Computed values

Formula  System  Method  Remark  Surface-normal component of the infrared intensity per cell [km/mol]
hydroxylated (-111) face of monoclinic-phase HfO₂ with singly coordinated OH at 2.3 nm⁻² and bridging OH at 2.3 nm⁻²  band of the skeletal bend at Si bonded to C, two Cl and two O (one mode per cell) at the reacting site after the step O-H* + Si(nPr)Cl3 → O-Si(nPr)Cl2* + HCl, 1.3 nm² surface cell  PBEsol  not checked against measurements; the product may have lower forms  0.0